According to DFT-LDA, Ag7Ga (Fmmm) has a volume of 15.9 Å³ per atom.